Calculated properties

RPBE//r2SCAN+rVV10 predicts that the reaction SiH2Cl2(g) → SiHCl2* + H* (dissociative adsorption) at neighbouring atoms of two dimers in one row (bare Si and bare Si) on otherwise H-covered Si(001)-2×1 (2.36 nm² cell) (remark: r2SCAN+rVV10 missed its lab check on barriers; a barrierless path may exist) has a surface reaction barrier from the adsorbed reactant, E_act of 0.09 eV, a TS energy vs. separated reactants of 0.19 eV, a reverse barrier of 2.07 eV and a maximum uphill energy along the reaction pathway, from any state to any later one of 0.19 eV.
rev-vdW-DF2//r2SCAN+rVV10 predicts that the etch step (*O)2SiF2 + HF(g) + H2O(g) → (*O)SiF3 + *OH + H2O(g) (HF breaking the Si-O back bond, with H2O as the proton's relay) on amorphous SiO2 surface with 4.1 fluorine atoms per square nanometer (Si center, neighbors before reaction F (1.56 Å), F (1.58 Å), O (1.60 Å) and O (1.61 Å), scission of the 1.61 Å bond, 1.45 nm² cell) (remark: r2SCAN+rVV10 missed its lab check on barriers; one patch of a glass that a learned potential made; one site of one small amorphous model; the surface is metastable, as it has a lower form) has an E(TS) − E(adsorbed reactants) of 0.38 eV, an E_TS (relative to separated reactants) of -0.60 eV, a reverse barrier from the adsorbed products of 0.28 eV and an effective activation energy E_a,eff (largest rise from any state to any subsequent state, desorption included) of 0.67 eV.